Simulation summary

La4N2TeSe2 (space group C2/m) was studied in r2SCAN+rVV10, where its distance to the next valence band equals 0.11 eV.
Ba₃Lu₄O₉ (space group R32) was studied in DFT (r2SCAN), where its distance to the next valence band equals 0.00 eV.
C₁₀H₈Br₄CdN₂ (space group P2₁/c) was studied in r2SCAN+rVV10, where its distance to the next valence band equals 0.00 eV.
AuRhSe2 (space group R-3m) was studied in DFT (r2SCAN), where its distance to the next valence band equals 0.00 eV.
cadmium hydroxide fluoride (space group P2₁2₁2₁) was studied in DFT (r2SCAN), where its distance to the next valence band equals 0.00 eV.
Within DFT (r2SCAN), TbGaTeO₆ (space group P312) is found to have a distance to the next valence band of 0.03 eV.
Within DFT (r2SCAN), KZn₄SbO₇ (space group P6₃mc) is found to have a distance to the next valence band of 0.00 eV.
Within r2SCAN+rVV10, antifluorite dirubidium selenide is found to have a distance to the next valence band of 0.00 eV.